Simulation summary

r2SCAN+rVV10 run on rhombohedral BaSn2Sb2 (#166) finished: elastic constant C11 = 81.7 GPa, elastic constant C12 = 19.5 GPa, elastic constant C13 = 24.8 GPa, elastic constant C33 = 52.9 GPa, elastic constant C44 = 36.0 GPa, elastic constant C14 = -16.3 GPa
DFT (r2SCAN) run on monoclinic CuPd2Te4 (#12) finished: volume-specific absorption cross-section σ_abs/V of a small sphere in H₂O (400–700 nm) = 29 μm²/μm³, volume-specific absorption cross-section σ_abs/V of a small sphere in H₂O (700–1350 nm) = 3.0 μm²/μm³
DFT (r2SCAN) run on V2Pt9Zn (P4/mmm) finished: partial DOS of V 3d states at EF per eV and V atom = 0.83, partial DOS of Pt 5d states at EF per eV and Pt atom = 0.71, partial DOS of Zn 3d states at EF per eV and Zn atom = 0.005
DFT (r2SCAN) run on orthorhombic thorium monosilicide (#62) finished: principal component of the electric field gradient at the thorium site = 8.35 ×10²¹ V/m², asymmetry parameter of the electric field gradient at Th = 0.34, Th quadrupolar coupling magnitude = 628 MHz, highest-frequency Th NQR line = 184 MHz, principal component of the electric field gradient at the silicon site = -3.40 ×10²¹ V/m², asymmetry parameter of the electric field gradient at Si = 0.41
DFT (r2SCAN) run on rhombohedral MgGeP (#166) finished: Ge quadrupolar coupling magnitude = 0.516 MHz, highest-frequency Ge NQR line = 0.086 MHz, principal component of the electric field gradient at the phosphorus site = 8.19 ×10²¹ V/m², asymmetry parameter of the electric field gradient at P = 0.00
DFT (r2SCAN) run on orthorhombic VW2Mo (#71) finished: plasma frequency ωp = 6.64 eV, Fermi velocity vF (rms) = 8.00 ×10⁵ m/s, λ × ρ0 = 9.48 ×10⁻¹⁶ Ω m², lowest plasma frequency ωp = 6.40 eV, maximum plasma energy ħω_p = 6.82 eV, product of resistivity and electron mean free path along the most favourable axis = 9.02 ×10⁻¹⁶ Ω m²
r2SCAN+rVV10 run on ThBi (Pm-3m) finished: elastic constant C11 = 142 GPa, elastic constant C12 = 43.5 GPa, elastic constant C44 = 31.6 GPa
DFT (r2SCAN) run on monoclinic Sc2GaSn (#11), 119Sn Mössbauer spectroscopy finished: isomeric shift of Sn referred to CaSnO3 or SnO2 = 1.81 mm/s, Sn quadrupole splitting = 0.71 mm/s, principal component of the electric field gradient at the tin site = -8.11 ×10²¹ V/m², asymmetry parameter of the electric field gradient at Sn = 0.55
r2SCAN+rVV10 run on tetragonal Y4Ni3Bi8 (#115) finished: shortest Ni–Bi bond length = 2.58 Å, shortest Y–Ni bond length = 3.08 Å, Bi–Bi nearest-neighbor distance = 3.16 Å
r2SCAN+U run on trigonal CaYPuO6 (#163) finished: n(O 2p) per atom summed over filled states = 4.7, centroid of the occupied O 2p PDOS (E_VBM = 0) = -1.89 eV
r2SCAN+rVV10 run on triclinic C13H14N2O2 (#2) finished: E above hull = 200 meV atom⁻¹, cohesion energy = 4.93 eV/atom, calculated density = 1.35 g/cm^3
DFT (r2SCAN) run on EuPt4In (F-43m) finished: E_form = -0.78 eV/atom
DFT (r2SCAN) run on orthorhombic Sc4PdTe (#62) finished: partial DOS of Sc 3d states at EF per eV and Sc atom = 0.94, partial DOS of Pd 4d states at EF per eV and Pd atom = 0.14, partial DOS of Te 5s states at EF per eV and Te atom = 0.007, partial DOS of Te 5p states at EF per eV and Te atom = 0.039
DFT (r2SCAN) run on orthorhombic NaHoSiO4 (#62) finished: shortest Si–O bond length = 1.61 Å, shortest Ho–O bond length = 2.20 Å, shortest Na–O bond length = 2.37 Å
DFT (r2SCAN) run on BaCa2Mg9 (R-3m) finished: reflectivity at 450 nm = 68 %, reflectivity at 550 nm = 70 %, reflectivity at 633 nm = 73 %, reflectivity at 650 nm = 73 %
DFT (r2SCAN) run on trigonal Ni2Ga (#164) finished: energy width ΔE of the hyperbolic window = 0.00 eV, avg. Im ε_inter for λ from 800 to 2500 nm = 38